MgCd4S3TeSe in Pm / DFT-HSE06 / mixing energy relative to MgCd4S3Se2 and MgCd4S3Te2 in the R3m structure 1.064 meV/atom